Computed values

Formula, Method, Formation energy [eV/atom]
spinel zinc cobaltite, r²SCAN+U, -1.4